First-principles data

Compound & Symmetry & Method & Magnetic moment [μB per atom] \\
\hline
Cl2 Te1 V2 & P6$_3$/mmc & r2SCAN meta-GGA & 0.0 \\
cubic perovskite RbGeI$_3$ & - & HSEsol & 0.0 \\
Ca2PdBr2 & P-3m1 & optB86b-vdW & 0.0 \\
Cs3 Ni1 O6 & C2 & r²SCAN+U & 0.0 \\
L10 TaIr & - & DFT (PBE) & 0.0 \\
TlSbO3 & R-3 & rev-vdW-DF2 & 0.0 \\
BiPtTe & P3m1 & r2SCAN meta-GGA & 0.0 \\
Nb4 O5 & P4$_2$/nmc & r2SCAN meta-GGA & 0.0 \\
F2 Fe1 O4 Rb2 S1 & P$\bar{1}$ & r²SCAN+U & 0.0 \\
LuMgScSe4 & Imma & r2SCAN meta-GGA & 0.0 \\
Ca2 Mn6 P6 Sr1 & R$\bar{3}$ & r²SCAN+rVV10 & 0.0 \\
Co4 S5 & I$\bar{4}$ & r2SCAN meta-GGA & 0.0 \\